{"formula": "the gas-phase reaction [InH2Et]2 → 2 InH2Et", "xc": "ωB97M(2)//PBE0-D3(BJ)", "remark": "not checked against measurements", "heat of dissociation at 298 K [kJ mol⁻¹]": 105.0}
{"formula": "polar o-Hf0.5Zr0.5O2 with 3.12% of the cations replaced by Mg and 1.56% of the O sites left vacant as compensation", "case": "(111) film at -3% biaxial strain, one quasi-random Zr16Hf15MgO63 cell, single domain, axis 1 the long one and 3 along the polarization as counted from fluorite", "xc": "r2SCAN+rVV10", "remark": "not checked against measurements", "piezoelectric constant e33 [C m⁻²]": -2.23, "piezoelectric constant e31 [C m⁻²]": -0.95, "piezoelectric constant e32 [C m⁻²]": -1.87, "piezoelectric constant e15 [C m⁻²]": -0.13, "piezoelectric constant e24 [C m⁻²]": 0.77}
{"formula": "GaN(10-10)-supported Co_6 cluster (bare support)", "case": "unreacted with the surface", "xc": "PBEsol", "remark": "the same calculation in r2SCAN+rVV10 missed its lab check; the flat form isn't level", "energy of the heaped or upright form less the flat-lying form [eV]": 0.04}
{"formula": "aqueous conversion of [Zn(C8H4O4)(H2O)5] (octahedral, singlet, ligand bound by 1 carboxyl O) to [Zn(C8H4O4)(H2O)3] (trigonal bipyramidal, singlet, ligand bound by 2 carboxyl O)", "case": "balanced by liquid water; ligand, in any protonation state: phthalate", "xc": "PBE0-D3(BJ)/SMD//B3LYP-D4 with no outer waters", "remark": "not checked against measurements", "change in standard Gibbs free energy at 25 °C [kJ mol⁻¹]": 1.1}
{"formula": "bare (010) surface of NiSi (space group Pnma, b < a and b < c)", "case": "C atom (in CH3; bonded to 3 H, and to Si of the surface) of reacted AlMe2(OiPr) (split into C4H10AlO (on Ni and Si) and CH3 (on Si)), coverage 0.44 per nm²", "xc": "r2SCAN ΔSCF on r2SCAN+rVV10 geometries", "remark": "not checked against measurements; the thin slab distorts; the surface is metastable, as it has a lower form; other products may be lower", "C 1s core-level shift vs. C bonded to 3 H and Al in gaseous AlMe2(OiPr) (adsorbate-free surface work function added) [eV]": -1.23, "initial-state part of the C 1s shift (relative to C bonded to 3 H and Al in gaseous AlMe2(OiPr), after adding the adsorbate-free surface's work function) [eV]": 1.23, "final-state (screening) part of the C 1s shift (relative to C bonded to 3 H and Al in gaseous AlMe2(OiPr), after adding the adsorbate-free surface's work function) [eV]": -2.46}
{"formula": "ZrO2 (polar orthorhombic, Pca2_1) co-doped with La on 6.25% and Si on 3.12% of cation sites, with charge-compensating vacancies on 1.56% of the O sublattice", "case": "stress-free, one quasi-random Zr29La2SiO63 cell, uniform polarization reversal through the tetragonal structure", "xc": "LDA", "remark": "the same calculation in r2SCAN+rVV10 missed its lab check; probably an upper bound; real films switch at far lower fields", "E_c,int from the path's maximum slope, forward direction [MV/cm]": 12.6, "E_c,int from the path's maximum slope, backward direction [MV/cm]": 10.1}
{"formula": "amorphous Ga-Zn oxide (Ga:Zn = 2:1)", "case": "O atom (bonded to 3 Ga; 1.81 Å from the defect) at interstitial H (charge +1; as a hydroxyl; nearest metals Ga at 2.4 Å, Zn at 2.5 Å, Ga at 2.7 Å, Ga at 2.8 Å and Zn at 2.8 Å)", "xc": "HSE06 on r2SCAN geometries", "remark": "such values missed their lab check; a learned potential made the glass", "¹⁷O quadrupolar coupling constant C_Q [MHz]": 4.11}
{"formula": "the gas-phase ion-pair formation e⁻ + AsClBr2 → AsBr2⁺ + Cl⁻ + e⁻", "xc": "CCSD(T)//ωB97X-D3(BJ)", "remark": "not checked against measurements", "0 K thermochemical threshold energy [eV]": 7.91}